Q: What does r2SCAN give for wz-AlN:In (25 at.% of cations) with In in unbroken [0001] columns (Al₃₆In₁₂N₄₈ supercell, zero stress)?
A: The κ⊥ (static, perpendicular to c, fixed strain) is 8.79 and the static k value along c at fixed strain is 10.20.

Q: What does r2SCAN give for Zn and Si co-doped wurtzite Al₀.₆₇Sc₀.₃₃N (8.33% and 8.33% of cation sites, respectively) (zero pressure, one Al₂₄Sc₁₆Si₄Zn₄N₄₈ SQS)?
A: The κ⊥ (static, perpendicular to c, fixed strain) is 9.93 and the static k value along c at fixed strain is 13.75.

Task: estimate the LDA result for wurtzite Al0.75Sc0.25N with B on 8.33% of the cation sites ((0001) film at 0% biaxial strain, one quasi-random Al32Sc12B4N48 cell) (remark: not checked against measurements).
Answer: κ⊥ (static, perpendicular to c, fixed strain) 10.25 and static k value along c at fixed strain 12.81

Q: What does PBEsol give for wurtzite Al0.75Sc0.25N with B on 8.33% of the cation sites (stress-free, one quasi-random Al32Sc12B4N48 cell)?
A: The κ⊥ (static, perpendicular to c, fixed strain) is 10.40 and the static k value along c at fixed strain is 13.02.